Crystal  System  Method  Remark  Surface reaction energy ΔE, each adsorbate in its own cell [eV]
the reaction cyclo[CCH2CH(O)CHCHCH]* + O* → cyclo[CCHCH(O)CHCHCH]* + OH* on Mo(110)  -  r²SCAN+rVV10//rev-vdW-DF2  not checked against measurements  0.90
the reaction Ru(tmm)(CO)3* → Ru(CH2C(CH)CH2)(CO)3* + H* on Ru(10-15)  tmm: trimethylenemethane  r²SCAN+rVV10//rev-vdW-DF2  this method puts whole depositions too far uphill  -0.69
the reaction NH2* → NH* + H* on Si-terminated C54-TiSi2(111)  -  optB88-vdW//rev-vdW-DF2  not checked against measurements  -0.01
reaction HMe-amd* → Me-amd* + H* on Rh(111)  HMe-amd: N,N'-dimethylacetamidine, Me-amd: N,N'-dimethylacetamidinate  optB88-vdW//rev-vdW-DF2  not checked against measurements  -0.07